Relaxed structures from a DFT study of an ordered monolayer of the phosphonic acid C12H27O3P (R-PO(OH)2 → RPO3H* + ½ H2, R = dodecyl) on bare CoSi2(111), ending in a Si-Co-Si trilayer

They can include metastable forms, forms that only their symmetry keeps from distorting, and reference structures, such as a clean host or a free molecule. Many lattices were held, and may come from another functional. Learned potentials proposed many of the starting structures, and made any amorphous part.

A slab (24 C, 12 Co, 52 H, 6 O, 2 P and 24 Si atoms), relaxed in rev-vdW-DF2 with the first 12 atoms held:
120
Lattice="-7.5057 0 0 0 -6.5001 0 0 0 48" pbc="T T F"
Si -5.629 -3.25 1
Si -1.876 -3.25 1
Si -3.753 0 1
Si 0 0 1
Co -3.753 -4.333 1.766
Co 0 -4.333 1.766
Co -5.629 -1.083 1.766
Co -1.877 -1.083 1.766
Si -5.629 -5.417 2.532
Si -1.877 -5.417 2.532
Si -3.753 -2.167 2.532
Si 0 -2.167 2.532
Si -3.746 -4.337 4.02
Si -0.021 -4.334 4.032
Si -5.635 -1.078 4.017
Si -1.888 -1.075 4.024
Co -5.64 -5.435 4.915
Co -3.754 -2.17 4.912
Co -0.026 -2.155 4.922
Co -1.892 -5.417 4.959
Si -5.636 -3.248 5.353
Si -3.748 -0.004 5.448
Si -7.501 -6.482 5.461
Si -1.868 -3.244 5.465
Si -4.869 -4.966 7.105
Si -6.752 -1.72 7.12
Si -2.964 -1.717 7.142
Si -1.118 -4.986 7.186
Co -4.838 -2.782 7.364
Co -6.716 -6.046 7.605
Co -2.991 -6.043 7.586
Co -1.09 -2.803 7.6
Si -6.664 -3.843 8.377
Si -3.032 -3.842 8.424
Si -4.851 -0.683 8.4
Si -1.103 -0.631 8.482
O -6.188 -3.597 10.187
O -3.546 -3.564 10.154
O -4.919 -1.309 10.213
O -1.177 -0.661 10.317
P -4.854 -2.849 10.583
H -7.493 -4.315 10.959
H -5.987 -0.59 11.055
O -0.746 -4.813 11.403
P -0.601 -6.377 11.495
O -6.605 -0.213 11.788
H -4.844 -5.073 12.172
C -4.849 -2.9 12.378
H -5.843 -2.546 12.699
H -1.607 -2.479 12.721
H -4.115 -2.161 12.739
H -2.571 -0.131 12.776
C -4.567 -4.312 12.921
C -1.502 -0.316 12.987
H -3.482 -4.425 13.085
C -1.265 -1.752 13.481
H -0.179 -1.915 13.604
H -1.191 -6.09 13.76
H -6.429 -4.462 13.982
H -5.334 -0.23 13.997
C -5.35 -4.586 14.203
H -1.982 -4.164 14.684
H -3.051 -1.867 14.711
C -5.118 -5.979 14.778
C -1.959 -2.005 14.824
H -4.05 -6.098 15.046
H -5.104 -3.821 14.966
C -1.686 -3.389 15.417
H -1.631 -1.233 15.549
H -0.597 -3.515 15.575
H -7.048 -6.093 15.745
H -6.101 -1.905 15.795
C -5.983 -6.256 16.006
H -2.498 -5.785 16.581
H -3.513 -3.47 16.572
C -5.815 -1.165 16.569
C -2.428 -3.628 16.734
H -5.749 -5.516 16.796
H -4.744 -1.348 16.785
C -2.214 -5.02 17.33
H -1.137 -5.177 17.533
H -2.118 -2.862 17.472
H -0.2 -1.221 17.619
H -6.782 -3.558 17.67
C -6.635 -1.405 17.835
H -4.089 -5.065 18.409
C -6.468 -2.806 18.42
H -3.172 -0.905 18.438
C -3.017 -5.254 18.612
H -5.394 -2.996 18.613
H -6.346 -0.655 18.599
C -2.858 -0.159 19.195
H -2.716 -4.506 19.373
H -1.787 -0.357 19.392
H -0.827 -2.823 19.515
H -7.424 -5.167 19.592
C -7.26 -3.011 19.711
C -7.095 -4.402 20.323
H -3.834 -2.525 20.312
H -4.729 -0.168 20.281
H -6.02 -4.598 20.503
H -6.948 -2.249 20.452
C -3.659 -0.374 20.48
C -3.519 -1.778 21.068
H -3.341 -6.131 21.236
H -2.451 -1.985 21.274
H -1.438 -4.384 21.436
H -0.53 -0.255 21.535
C -0.368 -4.582 21.627
H -5.395 -1.779 22.138
C -0.202 -5.972 22.24
H -4.505 -4.154 22.21
C -4.329 -1.984 22.348
H -0.041 -3.813 22.353
H -6.653 -6.17 22.491
C -4.184 -3.387 22.935
H -4.017 -1.232 23.098
H -0.793 -6.083 23.163
H -3.135 -3.601 23.199
H -4.79 -3.513 23.845

A slab (24 C, 12 Co, 52 H, 6 O, 2 P and 24 Si atoms), relaxed in rev-vdW-DF2 with the first 12 atoms held:
120
Lattice="-7.5057 0 0 0 -6.5001 0 0 0 48" pbc="T T F"
Si -5.629 -3.25 1
Si -1.876 -3.25 1
Si -3.753 0 1
Si 0 0 1
Co -3.753 -4.333 1.766
Co 0 -4.333 1.766
Co -5.629 -1.083 1.766
Co -1.877 -1.083 1.766
Si -5.629 -5.417 2.532
Si -1.877 -5.417 2.532
Si -3.753 -2.167 2.532
Si 0 -2.167 2.532
Si -3.743 -4.346 4.047
Si -0.011 -4.348 4.046
Si -5.629 -1.084 4.042
Si -1.878 -1.085 4.06
Co -5.63 -5.436 4.86
Co -1.878 -5.424 4.861
Co -3.746 -2.164 4.895
Co -0.01 -2.163 4.889
Si -5.632 -3.275 5.452
Si -3.745 -6.491 5.638
Si -0.005 -6.491 5.642
Si -1.875 -3.258 5.618
Si -5.614 -5.404 7.184
Si -1.867 -5.443 7.177
Si -3.672 -2.153 7.245
Si -0.043 -2.132 7.241
Co -5.618 -3.188 7.667
Co -3.719 -6.493 7.934
Co -0.006 -6.469 7.941
Co -1.847 -3.321 7.906
Si -3.814 -4.307 8.61
Si -5.624 -1.053 8.56
Si -7.392 -4.299 8.653
Si -1.854 -1.121 8.683
O -4.295 -4.142 10.311
O -1.767 -1.389 10.406
O -6.903 -4.246 10.453
H -0.996 -5.426 11.148
P -5.574 -3.74 11.102
O -5.679 -2.187 11.248
H -4.815 -1.606 11.48
O -1.826 -5.638 11.64
P -2.297 -0.666 11.68
O -3.786 -0.691 11.88
H -6.096 -6.428 12.424
H -0.404 -1.641 12.732
H -4.259 -4.636 12.789
C -5.341 -4.417 12.76
H -2.156 -3.479 12.751
C -1.441 -1.448 13.057
C -6.111 -5.66 13.212
H -7.169 -5.405 13.403
H -5.521 -3.583 13.46
C -2.123 -2.726 13.558
H -3.17 -2.492 13.823
H -1.398 -0.7 13.868
H -4.377 -6.393 14.231
H -6.101 -1.74 14.297
C -5.435 -6.195 14.479
H -0.359 -3.546 14.504
H -2.147 -5.323 14.63
C -1.402 -3.296 14.779
C -6.033 -0.961 15.079
H -5.426 -5.4 15.251
C -2.067 -4.526 15.394
H -7.07 -0.778 15.42
H -1.323 -2.509 15.555
H -3.106 -4.282 15.687
H -4.162 -1.676 15.888
H -5.831 -3.542 16.185
C -5.192 -1.475 16.246
H -0.244 -5.243 16.305
H -1.937 -0.607 16.531
C -1.291 -5.039 16.607
C -5.739 -2.726 16.927
H -5.09 -0.67 17.001
C -1.868 -6.286 17.272
H -6.766 -2.535 17.294
H -1.225 -4.229 17.361
H -2.907 -6.09 17.601
H -3.828 -3.359 17.721
H -5.415 -5.277 18.069
C -4.859 -3.186 18.088
H -7.487 -0.406 18.124
H -1.598 -2.327 18.437
C -1.023 -0.239 18.463
C -5.359 -4.443 18.795
H -4.777 -2.363 18.826
H -0.965 -5.913 19.199
H -6.396 -4.283 19.151
C -1.529 -1.497 19.167
H -2.561 -1.33 19.533
H -3.432 -4.987 19.615
C -4.471 -4.844 19.971
H -7.107 -2.082 19.954
H -4.954 -0.453 19.99
C -0.63 -1.914 20.332
H -1.192 -4.005 20.364
C -4.934 -6.103 20.7
H -4.424 -4.003 20.691
H -5.979 -5.971 21.041
H -0.55 -1.073 21.048
C -1.105 -3.161 21.077
H -2.126 -2.991 21.47
H -3.008 -0.091 21.548
H -6.666 -3.732 21.827
C -4.049 -6.459 21.895
H -4.54 -2.083 21.951
C -0.178 -3.562 22.226
H -0.735 -5.67 22.296
H -4.027 -5.602 22.596
C -4.513 -1.215 22.631
H -0.089 -2.714 22.93
C -0.652 -4.805 22.976
H -5.531 -1.084 23.035
H -1.647 -4.644 23.424
H -3.845 -1.466 23.47
H -7.464 -5.081 23.786

A slab (24 C, 12 Co, 52 H, 6 O, 2 P and 24 Si atoms), relaxed in rev-vdW-DF2 with the first 12 atoms held:
120
Lattice="-7.5057 0 0 0 -6.5001 0 0 0 48" pbc="T T F"
Si -5.629 -3.25 1
Si -1.876 -3.25 1
Si -3.753 0 1
Si 0 0 1
Co -3.753 -4.333 1.766
Co 0 -4.333 1.766
Co -5.629 -1.083 1.766
Co -1.877 -1.083 1.766
Si -5.629 -5.417 2.532
Si -1.877 -5.417 2.532
Si -3.753 -2.167 2.532
Si 0 -2.167 2.532
Si -3.744 -4.342 4.049
Si -5.629 -1.087 4.044
Si -0.011 -4.344 4.05
Si -1.876 -1.088 4.055
Co -5.625 -5.426 4.864
Co -1.88 -5.426 4.882
Co -3.742 -2.162 4.866
Co -0.009 -2.173 4.887
Si -5.621 -3.263 5.496
Si -0.003 -6.498 5.574
Si -1.888 -3.256 5.626
Si -3.756 -0.001 5.633
Si -1.922 -5.451 7.219
Si -5.652 -5.421 7.19
Si -3.757 -2.164 7.199
Si -0.093 -2.188 7.23
Co -5.669 -3.228 7.717
Co -0.038 -0.017 7.834
Co -1.941 -3.314 7.924
Co -3.786 -0.002 7.929
Si -7.503 -4.344 8.583
Si -5.66 -1.099 8.562
Si -1.914 -1.122 8.629
Si -3.856 -4.323 8.665
O -7.001 -4.279 10.275
O -1.683 -0.984 10.336
O -4.375 -4.176 10.447
P -5.744 -4.463 11.171
H -2.84 -3.445 11.44
P -2.416 -1.329 11.668
O -3.879 -0.994 11.702
H -4.892 -0.027 11.667
O -5.746 -5.901 11.753
O -2.212 -2.889 11.974
H -5.81 -2.303 12.163
H -1.252 -5.969 12.402
C -6.004 -3.322 12.539
H -7.091 -3.407 12.732
C -1.453 -0.439 12.895
H -0.47 -0.924 13.016
H -4.18 -3.257 13.734
C -5.209 -3.65 13.815
H -5.123 -4.748 13.901
H -3.267 -0.091 14.018
C -2.188 -0.213 14.22
H -1.737 -4.609 14.251
H -5.992 -0.996 14.594
H -2.093 -1.104 14.868
C -1.691 -5.467 14.952
H -6.964 -3.353 15.044
C -5.881 -3.128 15.094
H -0.626 -5.585 15.23
C -5.687 -1.648 15.437
H -4.609 -1.454 15.6
H -3.6 -5.147 15.895
H -5.495 -3.712 15.949
H -2.285 -3.007 16.074
C -2.532 -5.148 16.185
H -0.053 -1.323 16.48
H -6.267 -5.629 16.579
C -6.473 -1.285 16.702
C -2.193 -3.809 16.834
H -2.423 -5.959 16.932
H -1.134 -3.804 17.156
C -6.13 -6.434 17.327
H -6.299 -2.072 17.463
H -5.057 -6.417 17.601
H -4.151 -3.506 17.698
H -2.893 -1.336 17.909
C -3.093 -3.484 18.024
H -0.544 -6.138 18.278
H -6.738 -3.98 18.521
C -6.98 -6.132 18.563
C -2.796 -2.135 18.671
H -2.997 -4.284 18.784
H -1.74 -2.109 19.007
C -6.652 -4.807 19.252
H -6.859 -0.457 19.293
H -4.768 -1.829 19.508
H -5.595 -4.812 19.583
H -3.523 -6.173 19.787
C -3.714 -1.823 19.851
H -1.112 -4.524 20.109
C -0.057 -4.521 20.447
H -7.331 -2.369 20.431
C -3.406 -0.49 20.527
H -3.636 -2.638 20.597
H -2.342 -0.47 20.834
H -7.479 -5.352 21.174
C -7.265 -3.202 21.159
H -5.354 -0.24 21.434
H -6.22 -3.203 21.522
H -4.118 -4.557 21.629
C -4.291 -0.203 21.739
H -1.746 -2.901 21.954
C -0.705 -2.922 22.328
C -3.998 -5.352 22.39
H -0.452 -0.756 22.364
H -4.161 -1.009 22.488
H -2.936 -5.318 22.698
H -0.657 -3.764 23.043
C -0.391 -1.615 23.054
H -5.959 -5.066 23.303
H -6.877 -1.629 23.472
C -4.894 -5.051 23.59
H -1.092 -1.429 23.882
H -4.677 -4.062 24.022
H -4.756 -5.801 24.386

A slab (12 Co and 24 Si atoms), relaxed in rev-vdW-DF2 with the first 12 atoms held:
36
Lattice="-7.5057 0 0 0 -6.5001 0 0 0 48" pbc="T T F"
Si -5.629 -3.25 1
Si -1.876 -3.25 1
Si -3.753 0 1
Si 0 0 1
Co -3.753 -4.333 1.766
Co 0 -4.333 1.766
Co -5.629 -1.083 1.766
Co -1.877 -1.083 1.766
Si -5.629 -5.417 2.532
Si -1.877 -5.417 2.532
Si -3.753 -2.167 2.532
Si 0 -2.167 2.532
Si -3.755 -4.355 4.048
Si -0.002 -4.354 4.047
Si -5.631 -1.104 4.046
Si -1.879 -1.102 4.046
Co -5.632 -5.436 4.884
Co -1.878 -5.434 4.885
Co -3.754 -2.183 4.884
Co -0.003 -2.183 4.884
Si -5.63 -3.265 5.718
Si -1.878 -3.263 5.726
Si -3.754 -0.013 5.725
Si -0.003 -0.013 5.727
Si -5.631 -5.449 7.205
Si -1.877 -5.449 7.204
Si -3.753 -2.198 7.203
Si -0.001 -2.199 7.204
Co -5.631 -3.278 8.028
Co -1.878 -3.281 8.039
Co -3.754 -0.03 8.036
Co -0.001 -0.031 8.044
Si -7.505 -4.359 8.745
Si -3.756 -4.36 8.741
Si -5.628 -1.11 8.746
Si -1.879 -1.113 8.744

A slab (24 C, 15 Co, 52 H, 6 O, 2 P and 30 Si atoms), relaxed in rev-vdW-DF2 with the first 15 atoms held:
129
Lattice="-9.3821 3.2501 0 0 -6.5001 0 0 0 48" pbc="T T F"
Si -5.629 -3.25 1
Si -1.876 -3.25 1
Si -7.506 0 1
Si -3.753 0 1
Si 0 0 1
Co -3.753 -4.333 1.766
Co 0 -4.333 1.766
Co -5.629 -1.083 1.766
Co -1.877 -1.083 1.766
Co -7.506 2.167 1.766
Si -1.877 -5.417 2.532
Si -7.506 -2.167 2.532
Si -3.753 -2.167 2.532
Si 0 -2.167 2.532
Si -5.629 1.083 2.532
Si -0.003 -4.366 4.041
Si -5.592 -1.084 4.045
Si -1.911 -1.11 4.049
Si -7.471 2.196 4.026
Si -3.766 -4.353 4.081
Co -9.36 1.063 4.822
Co -5.652 1.086 4.816
Co -7.464 -2.115 4.868
Co -1.889 -5.498 5.016
Co -3.744 -2.18 5.06
Si -1.821 -3.287 5.484
Si -9.302 3.215 5.451
Si -5.696 -3.251 5.73
Si -7.538 0.032 5.689
Si -3.855 0.021 5.76
Si -5.796 1.138 7.03
Si -7.635 -2.056 7.192
Si -0.103 -2.029 7.155
Si -2.283 -5.277 7.352
Si -4.107 -2.06 7.394
Co -0.306 -6.26 7.626
Co -2.093 -3.036 7.688
Co -5.923 -3.375 8.101
Co -7.567 0.186 8.087
Co -4.162 0.119 8.154
Si -0.175 -4.132 8.504
Si -2.067 -0.922 8.636
Si -3.877 -4.124 8.816
Si -7.982 2.423 8.77
Si -5.915 -1.246 8.914
O -1.612 -1.043 10.319
H -4.177 0.031 10.425
O -3.529 -3.917 10.496
O -8.426 2.517 10.458
P -0.406 -0.604 11.218
O -4.107 0.245 11.421
O -0.548 -5.646 11.69
P -3.786 -4.752 11.802
H -6.057 -4.198 11.812
H -0.291 -2.78 12.082
H -1.498 -5.222 12.159
C -5.284 -4.177 12.605
H -4.997 -2.018 12.598
C -0.347 -1.788 12.568
O -2.561 -4.688 12.693
H -2.473 -1.541 12.901
H -7.395 -2.47 13.148
H -8.777 1.624 13.106
C -5.261 -2.819 13.312
H -5.545 1.522 13.323
C -1.56 -1.681 13.508
C -6.628 -2.53 13.944
H -1.692 -2.652 14.015
H -4.48 -2.822 14.094
H -6.433 -0.384 14.135
H -1.068 0.364 14.064
H -3.555 -0.143 14.391
C -1.449 -0.553 14.539
H -6.912 -3.387 14.589
H -8.817 -0.965 14.719
C -6.666 -1.252 14.783
C -2.795 -0.238 15.19
H -0.704 -0.825 15.308
H -2.431 -4.626 15.37
H -5.864 -1.289 15.545
C -8.011 -1.025 15.478
H -7.844 1.121 15.726
H -4.894 1.468 15.733
H -3.121 -1.089 15.82
C -2.789 -5.452 16.013
H -8.249 -1.911 16.102
H -0.808 -2.803 16.405
C -8.034 0.227 16.356
C -4.168 1.4 16.569
H -3.887 -2.961 16.705
H -2.064 -5.536 16.845
H -7.194 0.185 17.076
C -9.345 0.421 17.121
H -6.322 -3.439 17.187
H -4.529 0.573 17.211
H -9.13 2.564 17.349
C -4.192 -3.797 17.365
H -0.145 -3.714 17.763
H -2.125 -1.273 17.919
C -5.554 -3.489 17.985
C -9.366 1.685 17.982
H -5.305 -1.347 18.134
H -3.428 -3.843 18.165
H -5.852 -4.332 18.639
H -7.712 -1.883 18.702
C -1.324 -1.33 18.681
H -8.557 1.634 18.735
C -5.571 -2.195 18.796
H -1.046 -5.697 18.93
H -1.57 -2.207 19.311
H -3.477 0.281 19.329
C -6.913 -1.91 19.468
C -1.357 -0.067 19.543
H -4.777 -2.238 19.566
H -6.698 0.236 19.576
H -7.17 -2.751 20.143
C -2.734 0.214 20.146
H -9.094 -0.328 20.241
C -6.928 -0.602 20.261
H -2.493 -4.131 20.385
H -0.605 -0.149 20.352
H -3.043 -0.65 20.764
C -2.779 -5.01 20.986
H -6.11 -0.617 21.005
C -8.261 -0.343 20.964
H -3.789 -4.825 21.388
H -8.262 0.622 21.496
H -8.479 -1.133 21.701
H -2.082 -5.068 21.838

A slab (24 C, 15 Co, 52 H, 6 O, 2 P and 30 Si atoms), relaxed in rev-vdW-DF2 with the first 15 atoms held:
129
Lattice="-9.3821 3.2501 0 0 -6.5001 0 0 0 48" pbc="T T F"
Si -5.629 -3.25 1
Si -1.876 -3.25 1
Si -7.506 0 1
Si -3.753 0 1
Si 0 0 1
Co -3.753 -4.333 1.766
Co 0 -4.333 1.766
Co -5.629 -1.083 1.766
Co -1.877 -1.083 1.766
Co -7.506 2.167 1.766
Si -1.877 -5.417 2.532
Si -7.506 -2.167 2.532
Si -3.753 -2.167 2.532
Si 0 -2.167 2.532
Si -5.629 1.083 2.532
Si -3.784 -4.32 4.036
Si -9.359 -1.102 4.033
Si -1.864 -1.082 4.014
Si -7.478 2.161 4.037
Si -5.635 -1.077 4.05
Co -3.741 -2.141 4.805
Co -1.915 -5.418 4.889
Co -0.001 -2.214 4.919
Co -7.472 -2.201 4.987
Co -5.657 1.135 5.027
Si -1.904 -3.23 5.449
Si -0.018 -0.013 5.365
Si -7.493 -0.023 5.515
Si -3.769 -0.006 5.482
Si -5.508 -3.167 5.675
Si -1.266 -5.031 7.119
Si -3.254 -1.886 7.101
Si -8.749 1.475 7.162
Si -6.823 -1.791 7.297
Si -4.983 1.455 7.275
Co -8.723 -2.836 7.41
Co -1.23 -2.856 7.622
Co -3.091 0.333 7.623
Co -6.876 0.399 7.685
Co -5.035 -2.921 8.023
Si -1.207 -0.679 8.409
Si -8.772 -0.763 8.51
Si -3.073 -3.963 8.554
Si -7.007 -3.94 8.603
Si -4.961 -0.688 8.599
O -8.839 -1.349 10.249
O -0.865 -0.306 10.177
O -7.652 -3.692 10.269
H -4.425 -4.134 10.373
O -4.966 -0.518 10.382
P -8.909 -2.854 10.66
H -2.247 -0.017 11.067
O -4.71 -4.569 11.271
P -4.435 0.406 11.488
O -2.919 0.133 11.808
H -8.61 1.404 12.207
C -8.98 -2.964 12.451
H -5.762 -2.054 12.495
H -0.412 -5.568 12.819
H -8.027 -2.543 12.816
H -6.348 0.424 12.789
H -0.826 -1.464 12.855
C -9.143 2.072 12.91
C -5.336 0.022 12.978
H -3.472 -2.425 13.069
C -5.406 -1.461 13.357
H -4.895 0.617 13.794
C -4.11 -2.079 13.903
H -8.302 -0.269 13.906
H -6.181 -1.542 14.139
H -5.179 -3.897 14.337
C -8.596 1.832 14.317
H -7.539 2.162 14.349
H -2.758 -4.534 14.385
H -3.523 -1.318 14.452
C -8.67 0.363 14.738
C -4.439 -3.245 14.838
H -0.344 -3.182 14.889
H -9.131 2.463 15.053
C -3.239 -4.081 15.276
H -7.604 -2.051 15.568
H -2.476 -3.42 15.732
H -4.953 -2.847 15.735
H -1.948 0.029 15.784
H -6.802 0.351 15.823
H -4.407 0.679 15.847
C -7.858 0.057 15.996
C -3.612 -5.178 16.276
C -7.903 -1.41 16.418
H -8.947 -1.699 16.648
C -2.432 0.445 16.691
H -8.207 0.692 16.832
H -3.563 -1.348 17.132
H -1.666 -5.423 17.18
H -4.063 -4.716 17.175
H -6.672 -3.805 17.157
H -1.114 -1.946 17.165
H -5.972 -1.399 17.387
C -7.008 -1.717 17.617
C -2.816 -0.698 17.63
C -7.005 -3.191 18.016
C -1.618 -1.541 18.065
H -8.042 -3.516 18.235
H -0.229 -3.869 18.523
H -2.699 -3.364 18.511
H -7.322 -1.102 18.482
H -3.323 -0.285 18.524
H -0.874 -0.886 18.558
H -5.727 0.943 18.749
H -5.088 -3.127 19.011
C -1.97 -2.694 19.006
C -6.115 -3.481 19.224
C -0.745 -3.506 19.43
C -6.068 1.543 19.615
H -1.772 -5.387 19.843
H -7.093 1.19 19.841
H -0.027 -2.836 19.94
H -2.481 -2.297 19.905
H -6.465 -2.884 20.088
C -1.074 -4.691 20.337
H -4.766 -0.834 20.37
H -0.168 -5.259 20.604
H -4.137 -4.883 20.578
C -5.159 1.267 20.813
C -5.121 -0.209 21.206
H -1.548 -4.357 21.275
H -6.125 -0.571 21.483
H -5.498 1.874 21.673
H -4.454 -0.386 22.065

A slab (24 C, 15 Co, 52 H, 6 O, 2 P and 30 Si atoms), relaxed in rev-vdW-DF2 with the first 15 atoms held:
129
Lattice="-9.3821 3.2501 0 0 -6.5001 0 0 0 48" pbc="T T F"
Si -5.629 -3.25 1
Si -1.876 -3.25 1
Si -7.506 0 1
Si -3.753 0 1
Si 0 0 1
Co -3.753 -4.333 1.766
Co 0 -4.333 1.766
Co -5.629 -1.083 1.766
Co -1.877 -1.083 1.766
Co -7.506 2.167 1.766
Si -1.877 -5.417 2.532
Si -7.506 -2.167 2.532
Si -3.753 -2.167 2.532
Si 0 -2.167 2.532
Si -5.629 1.083 2.532
Si -3.754 -4.311 4.032
Si -5.64 -1.143 4.019
Si -7.501 2.197 4.046
Si -9.348 -1.101 4.051
Si -1.885 -1.085 4.05
Co -5.632 1.064 4.769
Co -1.84 -5.387 4.925
Co -0.01 -2.143 4.907
Co -7.465 -2.174 5.041
Co -3.813 -2.171 4.989
Si -7.49 0.025 5.421
Si -3.76 0.034 5.369
Si -1.888 -3.227 5.469
Si -9.365 3.24 5.554
Si -5.651 -3.402 5.674
Si -5.616 0.556 7.052
Si -3.772 -2.903 7.229
Si -9.357 0.399 7.185
Si -1.874 0.378 7.19
Si -7.51 -2.903 7.34
Co -7.441 -0.72 7.542
Co -3.77 -0.709 7.452
Co -1.858 -3.975 7.598
Co -0.033 -0.715 7.781
Co -5.642 -3.919 8.036
Si -3.749 -5.098 8.506
Si -1.966 -1.795 8.523
Si -5.569 -1.66 8.475
Si -9.364 -1.701 8.554
Si -7.508 1.36 8.584
O -2.514 -1.799 10.29
O -5.092 -1.381 10.26
O -9.344 -1.125 10.299
O -7.735 0.944 10.287
H -4.369 -4.07 10.415
P -3.864 -2.022 11.011
H -6.398 -1.253 11.117
P -8.357 -0.229 11.087
O -4.178 -3.538 11.287
O -7.21 -1.113 11.71
H -3.318 0.696 11.893
H -0.679 -2.257 12.214
H -8.009 2.399 12.206
C -9.095 0.56 12.524
C -3.824 -1.291 12.646
H -1.992 -0.138 12.7
C -3.081 0.044 12.75
H -4.883 -1.179 12.943
C -8.113 1.649 13.008
H -7.109 1.201 13.132
H -3.389 -2.042 13.326
H -9.285 -0.208 13.294
H -2.445 -3.924 13.47
H -7.404 -2.371 13.698
H -4.49 1.123 13.98
C -3.445 0.761 14.053
H -0.118 -0.44 14.206
C -8.488 2.369 14.301
C -2.518 -4.569 14.366
H -1.494 -4.955 14.543
C -7.474 -3.02 14.588
H -6.468 -3.472 14.709
H -3.428 0.044 14.898
H -1.894 -1.944 15.019
H -6.821 -0.367 15.078
H -8.537 1.659 15.148
H -3.976 -3.335 15.388
C -2.962 -3.744 15.574
H -8.816 -1.752 15.714
C -7.79 -2.16 15.809
C -2.003 -2.601 15.903
C -6.809 -1.001 15.988
H -0.992 -3.017 16.087
H -5.777 -1.4 16.063
H -3.064 -4.406 16.457
H -1.412 0.055 16.502
H -6.15 1.668 16.519
H -7.799 -2.783 16.724
H -3.445 -1.359 16.937
C -2.425 -1.759 17.107
H -8.145 0.254 17.134
C -7.113 -0.143 17.214
C -1.466 -0.603 17.391
C -6.143 1.019 17.416
H -0.442 -1.004 17.527
H -5.11 0.626 17.495
H -0.839 -4.458 17.99
H -5.505 -2.824 17.985
H -2.502 -2.407 18
H -7.111 -0.784 18.117
H -2.87 0.632 18.483
C -1.846 0.23 18.615
H -7.5 2.242 18.574
C -6.465 1.854 18.655
C -0.88 -5.116 18.88
C -5.506 -3.479 18.879
H -4.473 -3.868 18.969
H -9.237 -2.267 19.005
H -0.238 -2.45 19.481
H -4.855 -0.814 19.468
H -1.89 -0.424 19.506
H -6.459 1.2 19.549
H -2.273 -3.888 19.986
H -6.877 -2.262 20.022
C -1.246 -4.281 20.108
C -5.844 -2.648 20.117
C -4.876 -1.487 20.341
C -0.277 -3.124 20.353
H -3.848 -1.854 20.497
H -8.635 -0.245 20.526
H -1.277 -4.938 20.998
H -5.848 -3.308 21.005
H -0.569 -2.525 21.229
H -5.154 -0.887 21.222

A slab (24 C, 15 Co, 52 H, 6 O, 2 P and 30 Si atoms), relaxed in rev-vdW-DF2 with the first 15 atoms held:
129
Lattice="-9.3821 3.2501 0 0 -6.5001 0 0 0 48" pbc="T T F"
Si -5.629 -3.25 1
Si -1.876 -3.25 1
Si -7.506 0 1
Si -3.753 0 1
Si 0 0 1
Co -3.753 -4.333 1.766
Co 0 -4.333 1.766
Co -5.629 -1.083 1.766
Co -1.877 -1.083 1.766
Co -7.506 2.167 1.766
Si -1.877 -5.417 2.532
Si -7.506 -2.167 2.532
Si -3.753 -2.167 2.532
Si 0 -2.167 2.532
Si -5.629 1.083 2.532
Si -5.625 -1.057 4.046
Si -7.497 2.16 4.045
Si -3.754 -4.33 4.055
Si -9.377 -1.096 4.058
Si -1.859 -1.092 4.055
Co -1.875 -5.427 4.905
Co -7.497 -2.175 4.853
Co -3.755 -2.148 4.867
Co -9.368 1.066 4.892
Co -5.625 1.108 4.906
Si -1.884 -3.244 5.577
Si -3.752 0.01 5.643
Si -0.002 -0.015 5.623
Si -5.62 -3.197 5.683
Si -7.485 -0.021 5.652
Si -7.558 -2.22 7.149
Si -3.692 -2.168 7.18
Si -9.209 1.002 7.23
Si -5.632 1.321 7.22
Si -1.953 -5.504 7.26
Co -1.769 -3.306 7.825
Co -0.039 -0.08 7.905
Co -3.921 -0.012 7.914
Co -7.254 -0.085 7.99
Co -5.626 -2.988 8.064
Si -3.742 -4.209 8.607
Si -1.909 -1.152 8.61
Si -9.291 -1.122 8.601
Si -7.462 2.189 8.71
Si -6.061 -1.312 9.465
O -4.749 -0.409 10.285
O 0 -4.335 10.385
O -2.314 -1.234 10.391
H -3.031 -4.868 10.627
H -7.798 1.189 10.787
O -6.926 -1.599 11.03
P -3.44 -0.458 11.115
P -8.242 -0.861 11.407
O -2.996 1.019 11.449
O -7.978 0.679 11.652
H -4.712 -2.947 11.838
H -0.178 -0.101 12.1
H -3.189 -3.239 12.685
C -4.127 -2.658 12.73
C -3.809 -1.159 12.716
H -8.017 -3.502 12.95
C -9.005 -3.012 12.993
C -8.839 -1.489 12.964
H -4.69 -0.579 13.046
H -0.433 -4.246 13.118
H -5.707 1.603 13.298
H -2.987 -0.91 13.406
H -1.053 -2.083 13.508
H -8.165 -1.142 13.766
C -4.917 -3.006 13.993
H -5.885 -2.469 13.96
H -4.206 -5.03 14.235
C -5.176 -4.496 14.185
C -0.371 -0.175 14.26
H -1.358 0.328 14.269
C -0.564 -1.679 14.416
H -8.958 1.078 14.468
H -6.665 -0.238 14.828
H -4.384 -2.613 14.882
H -2.133 -3.936 14.964
H -9.219 -3.036 15.15
C -5.986 1.715 15.448
H -6.972 2.215 15.371
H -2.363 -1.508 15.61
C -1.385 -2.027 15.657
C -6.195 0.227 15.717
H -5.212 -0.272 15.828
H -0.645 -4.044 15.914
C -1.619 -3.522 15.854
H -5.484 -4.325 16.322
H -7.724 -2.016 16.339
H -3.178 0.741 16.448
H -0.88 -1.618 16.554
H -8.035 0.438 16.834
H -3.415 -3.317 17.042
C -7.05 -0.054 16.951
C -2.438 -3.835 17.104
C -7.257 -1.542 17.225
C -2.667 -5.327 17.331
H -6.273 -2.037 17.341
H -1.689 -5.843 17.396
H -6.582 0.42 17.836
H -8.805 2.721 17.856
H -1.93 -3.407 17.99
H -4.209 -1.062 17.962
H -9.098 -1.323 18.337
C -8.115 -1.818 18.458
H -4.463 1.39 18.515
C -3.484 0.878 18.587
C -8.33 -3.304 18.737
C -3.707 -0.611 18.84
H -7.349 -3.804 18.854
H -2.729 -1.122 18.922
H -7.646 -1.345 19.343
H -0.471 -2.312 19.396
H -2.976 -5.175 19.465
H -5.233 -2.868 19.491
H -0.784 0.174 19.853
H -5.514 -0.391 20.005
C -9.183 2.931 19.978
C -4.533 -0.894 20.096
C 0 -1.808 20.257
C -4.738 -2.386 20.35
H -8.417 0.941 20.44
H -3.773 -2.898 20.501
H -8.71 -3.085 20.852
H -4.034 -0.432 20.968
H -0.64 -1.978 21.137
H -5.359 -2.569 21.241
